Q: What does HSE06 ΔSCF on r²SCAN geometries give for a nearest-neighbor Hf_Zr–Nb_Zr pair in monoclinic ZrO₂ (charge +1, atom: Hf with 7 O at 2.05 to 2.24 Å, part of the defect) (remark: such values missed their lab check, which had only other elements; the frozen core may make Hf's shifts 10 to 20% too large)?
A: The ΔE_B(Hf 4f) relative to Hf_Zr (q = 0) is 0.14 eV.

Task: estimate the HSE06 ΔSCF result for a Hf atom (bonded to 6 O at 2.06 to 2.42 Å; 2.1 Å from the defect's centre; 6.8 Å into the amorphous HfO2 from the interface) at an O vacancy (charge 0; 5.3 Å into the amorphous HfO2 from the interface) in a stack of HfO₂/Si(001) stack (remark: atoms' shifts narrowly missed their lab check; one small model of the interface; the frozen core made Hf's shifts 21% too large in test molecules).
Answer: core-level shift (CLS) of Hf 4f from its mean binding energy inside the pristine (defect-free) amorphous HfO₂ -0.64 eV

Q: What does HSE06 ΔSCF on r²SCAN geometries give for a nearest-neighbor F_O–Hf_La pair in hexagonal La₂O₃ (P-3m1, No. 164) (charge +2, on the O site with 6 La at 2.73 Å, atom: Hf with 6 O at 2.04 to 2.20 Å, part of the defect) (remark: such values missed their lab check, which had only other elements; the frozen core may make Hf's shifts 10 to 20% too large)?
A: The ΔE_B(Hf 4f) relative to Hf_La (q = +1) is 0.15 eV.

Task: estimate the r²SCAN ΔSCF result for a nearest-neighbor Ta_Hf–V_O pair in ZrHfO₄ (Pc, No. 7) (polar orthorhombic phase, Hf and Zr in alternate (001) planes, charge +1, on the O site with 2 Hf at 2.13 to 2.25 Å and 2 Zr at 2.13 to 2.26 Å, atom: Hf with 6 O at 2.01 to 2.23 Å, 2.3 Å from the defect) (remark: such values missed their lab check, which had only other elements; the frozen core may make Hf's shifts 10 to 20% too large).
Answer: Hf 4f XPS chemical shift relative to the defect-free host -0.31 eV, Hf 4f BE shift due to initial-state effects, relative to the perfect lattice -0.06 eV and final-state relaxation contribution to the Hf 4f BE shift from the perfect-lattice value -0.25 eV

Task: estimate the r²SCAN ΔSCF on HSE06 geometries result for a Hf atom (bonded to 6 O at 2.06 to 2.30 Å; 2.1 Å from the defect's centre; 4.0 Å into the orthorhombic Hf0.5Zr0.5O2 from the interface) at an O vacancy (charge -2; 4.5 Å into the orthorhombic Hf0.5Zr0.5O2 from the interface) in a stack of orthorhombic Hf₀.₅Zr₀.₅O₂(100)/amorphous SiO₂ stack (remark: atoms' shifts narrowly missed their lab check; one small model of the interface; the alloy is an ordered stand-in; the frozen core made Hf's shifts 21% too large in test molecules).
Answer: ΔBE Hf 4f vs. the mean reference line in pristine orthorhombic Hf₀.₅Zr₀.₅O₂ -1.09 eV

Q: What does HSE06 ΔSCF give for a Hf atom (bonded to 5 O at 1.95 to 2.12 Å; 2.1 Å from the defect's centre; 1.7 Å into the monoclinic HfO2 from the interface) at an O vacancy (charge +2; 0.8 Å into the monoclinic HfO2 from the interface) in a stack of monoclinic HfO2(001) on amorphous SiO2 (remark: atoms' shifts narrowly missed their lab check; one small model of the interface; the frozen core made Hf's shifts 21% too large in test molecules; not converged with the cell's size)?
A: The Hf 4f core-level shift relative to the same atom in the defect-free structure is 1.55 eV.

Task: estimate the r²SCAN ΔSCF result for a nearest-neighbor Hf_Y–Oᵢ pair in cubic Y₂O₃ (charge +1, on the Y site with 6 O at 2.25 to 2.33 Å, atom: Hf with 7 O at 2.10 to 2.19 Å, part of the defect) (remark: such values missed their lab check, which had only other elements; the frozen core may make Hf's shifts 10 to 20% too large).
Answer: ΔE_B(Hf 4f) relative to Hf_Y (q = +1) -0.10 eV, initial-state contribution to the Hf 4f core-level shift relative to substitutional Hf on the Y site in charge state +1 -0.09 eV and final-state screening term in ΔE_B(Hf 4f) relative to Hf_Y(q = +1) -0.01 eV

Task: estimate the PBEsol ΔSCF on HSE06 geometries result for a Hf atom (bonded to 6 O at 1.94 to 2.70 Å; 2.3 Å from the defect's centre; 1.4 Å into the amorphous HfO2 from the SiO2/HfO2 interface nearest the channel's upper face) at an O vacancy (charge +2; 0.6 Å into the amorphous SiO2 from the SiO2/HfO2 interface nearest the channel's upper face) in a stack of HfO₂/SiO₂ bilayer on (110) silicon (remark: atoms' shifts narrowly missed their lab check; one small model of the interface; includes a wider rearrangement of the stack; without the defect, a final state kept from drawing electrons into an empty level; a final state kept from drawing electrons into an empty level; the frozen core made Hf's shifts 21% too large in test molecules).
Answer: Hf 4f core-level shift relative to the same atom in the defect-free structure 0.58 eV, initial-state part of the defect-induced Hf 4f BE shift (same atom, with vs. without the defect) 0.58 eV and screening part of the defect-induced Hf 4f core-level shift (same atom, with vs. without the defect) 0.00 eV

Q: What does r²SCAN ΔSCF on HSE06 geometries give for a Hf atom (bonded to 7 O at 2.05 to 2.52 Å; 4.7 Å from the defect's centre; 0.7 Å into the amorphous HfO2 from the interface) at an O vacancy with added H (charge +3; 1.1 Å into the amorphous In3GaZn2O8 from the interface) in a stack of amorphous HfO2 on amorphous In3GaZn2O8 (remark: atoms' shifts narrowly missed their lab check; one small model of the interface; includes a wider rearrangement of the stack; atoms move off their sites; the passivant doesn't stay bonded at the defect; the frozen core made Hf's shifts 21% too large in test molecules)?
A: The Hf 4f core-level shift relative to the same atom in the defect-free structure is 0.59 eV.

Q: What does LAK ΔSCF on r²SCAN geometries give for a Hf atom (bonded to 4 O at 2.02 to 2.22 Å and 1 Ti at 3.09 Å; 1.8 Å from the defect's centre; 2.5 Å into the monoclinic HfO2(001) from the electrode's outer plane) at an O vacancy (0.9 Å outside the electrode's outer plane) in a stack of monoclinic HfO₂(001) slab contacted on both sides by TiN(111) (remark: atoms' shifts narrowly missed their lab check; one small model of the interface; the frozen core made Hf's shifts 21% too large in test molecules)?
A: The Hf 4f core-level shift relative to the same atom in the defect-free structure is -0.02 eV.

Q: What does PBEsol ΔSCF on r²SCAN geometries give for S_O in monoclinic HfO₂ (P2₁/c, No. 14) (charge +4, on the O site with 3 Hf at 2.04 to 2.14 Å, atom: Hf with 6 O at 2.02 to 2.26 Å and 1 S at 2.51 Å, 2.4 Å from the defect) (remark: such values missed their lab check, which had only other elements; metastable, as the same atoms form a lower defect; the frozen core may make Hf's shifts 10 to 20% too large)?
A: The Hf 4f XPS chemical shift relative to the defect-free host is 0.68 eV.

Q: What does PBEsol ΔSCF on r²SCAN geometries give for a Hf atom (bonded to 5 O at 2.01 to 2.07 Å; bonded to the added O; 2.8 Å into the amorphous HfO2 from the electrode's outer plane) at O on N's site (0.9 Å outside the electrode's outer plane) in a stack of amorphous HfO₂ film with TaN(001) top and bottom electrodes and 4.8 × 10¹⁴ cm⁻² of extra oxygen (remark: atoms' shifts narrowly missed their lab check; one small model of the interface; the stack has a lower, rebuilt form; without the defect, a final state screened by an electron from the metal, up to 1 eV under the poorly screened one; a final state screened by an electron from the metal, up to 1 eV under the poorly screened one; the frozen core made Hf's shifts 21% too large in test molecules)?
A: The Hf 4f core-level shift relative to the same atom in the defect-free structure is -0.22 eV, the initial-state part of the defect-induced Hf 4f BE shift (same atom, with vs. without the defect) is -0.39 eV and the screening part of the defect-induced Hf 4f core-level shift (same atom, with vs. without the defect) is 0.17 eV.

Q: What does PBEsol ΔSCF on HSE06 geometries give for a Hf atom (bonded to 6 O at 2.04 to 2.21 Å; 4.6 Å from the defect's centre; 0.1 Å into the amorphous InGa3Zn2O8 from the interface) at an O vacancy with added N (charge +5; 0.3 Å into the amorphous InGa3Zn2O8 from the interface) in a stack of a-HfO₂ on a-InGa₃Zn₂O₈ (remark: atoms' shifts narrowly missed their lab check; one small model of the interface; includes a wider rearrangement of the stack; atoms move off their sites; the frozen core made Hf's shifts 21% too large in test molecules)?
A: The Hf 4f core-level shift relative to the same atom in the defect-free structure is 1.01 eV, the initial-state part of the defect-induced Hf 4f BE shift (same atom, with vs. without the defect) is 1.06 eV and the screening part of the defect-induced Hf 4f core-level shift (same atom, with vs. without the defect) is -0.05 eV.

Task: estimate the HSE06 ΔSCF on HSE06+D3(BJ) geometries result for a Hf atom (bonded to 6 O at 1.95 to 2.69 Å; 2.5 Å from the defect's centre; 2.5 Å into the amorphous HfO2 from the interface) at an O vacancy (charge +2; 1.1 Å into the amorphous HfO2 from the interface) in a stack of amorphous HfO2 on monolayer MoS2 (remark: atoms' shifts narrowly missed their lab check; one small model of the interface; the defect has rebonded away from its first site; the frozen core made Hf's shifts 21% too large in test molecules).
Answer: core-level shift (CLS) of Hf 4f from its mean binding energy inside the pristine (defect-free) amorphous HfO₂ 0.03 eV

Task: estimate the LAK ΔSCF on r²SCAN geometries result for a Hf atom (bonded to 4 O at 1.96 to 2.34 Å, 1 Al at 3.05 Å and 1 La at 3.33 Å; bonded to the added La; 2.8 Å into the monoclinic HfO2(001) from the electrode's outer plane) at La on Ti's site (0.5 Å outside the electrode's outer plane) in a stack of Ti₃AlC(001)/monoclinic HfO₂(001)/Ti₃AlC(001) (remark: atoms' shifts narrowly missed their lab check; one small model of the interface; atoms move off their sites; the stack's own moments are left out; without the defect, a final state screened by an electron from the metal, up to 1 eV under the poorly screened one; a final state screened by an electron from the metal, up to 1 eV under the poorly screened one; the frozen core made Hf's shifts 21% too large in test molecules).
Answer: Hf 4f core-level shift relative to the same atom in the defect-free structure -0.33 eV

Task: estimate the r²SCAN ΔSCF on HSE06 geometries result for a Hf atom (bonded to 6 O at 1.99 to 2.22 Å; 2.4 Å from the defect's centre; 1.7 Å into the amorphous HfO2 from the interface) at an O vacancy (charge +2; 0.1 Å into the amorphous Al2O3 from the interface) in a stack of a-HfO₂ on a-Al₂O₃ (remark: atoms' shifts narrowly missed their lab check; one small model of the interface; includes a wider rearrangement of the stack; atoms move off their sites; a lower structure may be missing; the frozen core made Hf's shifts 21% too large in test molecules).
Answer: core-level shift (CLS) of Hf 4f from its mean binding energy inside the pristine (defect-free) amorphous HfO₂ 0.49 eV

Task: estimate the r²SCAN ΔSCF result for a nearest-neighbor Hf_Si–Kᵢ pair in alpha-quartz SiO₂ (P3₂21, No. 154) (charge +1, atom: Hf with 4 O at 1.91 to 1.97 Å, part of the defect) (remark: such values missed their lab check, which had only other elements; the frozen core may make Hf's shifts 10 to 20% too large).
Answer: ΔE_B(Hf 4f) relative to Hf_Si (q = 0) 0.85 eV, initial-state contribution to the Hf 4f core-level shift relative to substitutional Hf on the Si site in charge state 0 0.86 eV and final-state screening term in ΔE_B(Hf 4f) relative to Hf_Si(q = 0) -0.01 eV

Task: estimate the PBEsol ΔSCF on r²SCAN geometries result for a Hf atom (bonded to 5 O at 1.99 to 2.25 Å, 1 F at 2.11 Å and 1 Pt at 3.20 Å; bonded to the added F; 3.0 Å into the monoclinic HfO2(010) from the electrode's outer plane) at F on O's site (2.4 Å into the monoclinic HfO2(010) from the electrode's outer plane) in a stack of monoclinic HfO₂(010) film contacted on both sides by Pt(111) (remark: atoms' shifts narrowly missed their lab check; one small model of the interface; the shift's zero is unsure by a few tenths of an eV; the frozen core made Hf's shifts 21% too large in test molecules).
Answer: Hf 4f core-level binding-energy shift ΔE_B from the mean peak position 3 to 5.5 Å from the metal in monoclinic HfO₂(010) with the defect absent 0.08 eV, initial-state term of ΔE_B(Hf 4f) relative to the mean E_B at 3–5.5 Å from the metal in defect-free monoclinic HfO₂(010) 0.39 eV and screening part of the Hf 4f XPS chemical shift, measured from the mean line position 3–5.5 Å away from the metal in (010)-oriented monoclinic HfO₂ with the defect absent -0.31 eV

Task: estimate the PBEsol ΔSCF on r²SCAN geometries result for a nearest-neighbor Ge_Si–Hf_Si pair in β-Si₃N₄ (charge -2, atom: Hf with 6 N at 1.92 to 2.71 Å, part of the defect) (remark: such values missed their lab check, which had only other elements; the frozen core may make Hf's shifts 10 to 20% too large).
Answer: ΔE_B(Hf 4f) relative to Hf_Si (q = 0) -1.15 eV

Task: estimate the PBEsol ΔSCF on HSE06 geometries result for a Hf atom (bonded to 1 H at 1.82 Å and 5 O at 1.95 to 2.69 Å; bonded to the added H; 2.6 Å into the amorphous Hf0.5Zr0.5O2 from the SiO2/Hf0.5Zr0.5O2 interface nearest the channel's lower face) at interstitial H (charge -1; 1.6 Å into the amorphous Hf0.5Zr0.5O2 from the SiO2/Hf0.5Zr0.5O2 interface nearest the channel's lower face) in a stack of Hf₀.₅Zr₀.₅O₂/SiO₂ bilayer on (001) silicon (remark: atoms' shifts narrowly missed their lab check; one small model of the interface; includes a wider rearrangement of the stack; without the defect, a final state kept from drawing electrons into an empty level; a final state kept from drawing electrons into an empty level; the frozen core made Hf's shifts 21% too large in test molecules).
Answer: Hf 4f core-level shift relative to the same atom in the defect-free structure -0.57 eV, initial-state part of the defect-induced Hf 4f BE shift (same atom, with vs. without the defect) -0.49 eV and screening part of the defect-induced Hf 4f core-level shift (same atom, with vs. without the defect) -0.08 eV